Computed values

amorphous InGaZnO4 (cooled at 3 K/ps), O atom (of a hydroxyl; neighbours Zn at 1.95 Å (which has 4 O), In at 2.17 Å (4 O); H at 0.984 Å; 0.98 Å from the defect) at interstitial H (charge -1; as a hydroxyl; nearest metals Ga at 2.5 Å, Zn at 2.5 Å, In at 2.6 Å, In at 2.6 Å and Zn at 3.3 Å) by DFT (r2SCAN) (remark: not checked against measurements; a learned potential made the glass; it may ionize in a larger cell; metals trap two of the electrons, and in HSE06 such forms are almost never as stable as charge +1; without the cell's charged background, about 0.2 eV higher per unit of positive charge; with the core hole its sign may differ) -> ΔEB(O 1s, initial state) with respect to the pristine-film O average -0.33 eV, initial-state oxygen 1s core-electron binding energy minus that of the same atom without the defect -0.19 eV